Calculated properties

r2SCAN gives Cd2PbK3F9 (P-3m1) an energy of formation of -2.66 eV per atom.